Compound, System, Method, Nearest surface Rh distance from adsorbate C [Å]
C adatom on the Rh(111) surface with an initial CO areal density of 6.0 nm⁻², 1.01 nm² surface supercell, rev-vdW-DF2, 1.87